DFT results

formula & case & functional & remark & result \\
\hline
α-cristobalite SiO2(101) with 4.9 single silanols per nm² & reaction O-WCl4* + NH3 → O-WCl3(NH2)* + HCl (co-reactant's ligand exchange; following O-H* + WCl5 → O-WCl4* + HCl; the grafted W is bonded to one O and one OH of the surface), 1.63 nm² cell & r2SCAN+rVV10 & this method missed its lab check on barriers; a lower path may exist; the saddle may be that of another motion & activation barrier (from the adsorbed state) 1.67 eV; transition-state energy (relative to the separated reactants) -0.01 eV; reverse barrier (from the adsorbed products) 0.32 eV; overall barrier (largest rise from any state to a later one, desorption included) 1.85 eV \\
Ge(111) surface with each topmost Ge atom bonded to one H atom & etch step (*Ge)GeHCl2 + H2O(g) → *GeH + GeHCl2(OH)(g) (H2O breaking the last Ge-Ge back bond), 1.25 nm² cell & r2SCAN+rVV10 & this method missed its lab check on barriers & activation barrier (from the adsorbed state) 1.87 eV; transition-state energy (relative to the separated reactants) 1.59 eV; reverse barrier (from the adsorbed products) 1.40 eV \\